When monoclinic V₉Fe₃Ga₄ (Pm, monoclinic) is calculated with DFT-r2SCAN, the magnetization M is 0.08 μB per atom. When monoclinic La₆Cu₆O₁₇ (C2/m, monoclinic) is calculated with DFT-r2SCAN, the magnetization M is 0.00 μB per atom. When orthorhombic Rb₂NbI₂Cl₄ (Fmmm, orthorhombic) is calculated with r2SCAN+rVV10, the magnetization M is 0.00 μB per atom. When orthorhombic CaNiPt₃B (Cmmm, orthorhombic) is calculated with DFT-r2SCAN, the magnetization M is 0.00 μB per atom. We ran r2SCAN+rVV10 on C40H28CuN2O6 (P-1) and found that its magnetization M is 0.01 μB per atom. We ran r2SCAN+rVV10 on monoclinic C₈H₄Cu₂IN₅ (C2/c, monoclinic) and found that its magnetization M is 0.00 μB per atom. We ran r2SCAN+rVV10 on monoclinic Ba₂ScPuS₆ (P2₁/c, monoclinic) and found that its magnetization M is 0.00 μB per atom. When Gd2PoS2 (P-3m1) is calculated with r2SCAN+rVV10, the magnetization M is 0.00 μB per atom. We ran r2SCAN+rVV10 on orthorhombic RbLiNp₂Te₄ (Cmcm, orthorhombic) and found that its magnetization M is 0.00 μB per atom. We ran DFT-r2SCAN on KAgRhF6 (P312) and found that its magnetization M is 0.11 μB per atom. We ran DFT-r2SCAN on orthorhombic Ni₈ZnSn₂ (Immm, orthorhombic) and found that its magnetization M is 0.19 μB per atom. We ran DFT-r2SCAN on cubic CoInSn (F-43m, cubic) and found that its magnetization M is 0.00 μB per atom. When LaY14Mg (Amm2) is calculated with DFT-r2SCAN, the magnetization M is 0.00 μB per atom. When rhombohedral TiCoGa (R3m, rhombohedral) is calculated with DFT-r2SCAN, the magnetization M is 0.00 μB per atom. We ran r2SCAN+rVV10 on triclinic NaNp₂Cl₈ (P-1, triclinic) and found that its magnetization M is 0.64 μB per atom. When monoclinic MnGaTeO₆ (C2/c, monoclinic) is calculated with r2SCAN+U, the magnetization M is 0.44 μB per atom. We ran r2SCAN+rVV10 on monoclinic Rb₃LiPa₂Te₆ (C2/m, monoclinic) and found that its magnetization M is 0.00 μB per atom. We ran r2SCAN+rVV10 on orthorhombic Y₃SbS (Pnma, orthorhombic) and found that its magnetization M is 0.09 μB per atom. We ran DFT-r2SCAN on orthorhombic LaMn₅Ge₃ (Cmcm, orthorhombic) and found that its magnetization M is 0.00 μB per atom. When orthorhombic LaFe₂Al₅ (Immm, orthorhombic) is calculated with DFT-r2SCAN, the magnetization M is 0.00 μB per atom. When orthorhombic La₆Co₂Ge (Immm, orthorhombic) is calculated with DFT-r2SCAN, the magnetization M is 0.00 μB per atom. When tetragonal Co₂NiSi (P4/mmm, tetragonal) is calculated with DFT-r2SCAN, the magnetization M is 0.00 μB per atom. When orthorhombic MnFe₅Al₄ (Pmm2, orthorhombic) is calculated with DFT-r2SCAN, the magnetization M is 0.00 μB per atom. When tetragonal La₃Mg₂Zn (P4/mmm, tetragonal) is calculated with DFT-r2SCAN, the magnetization M is 0.00 μB per atom.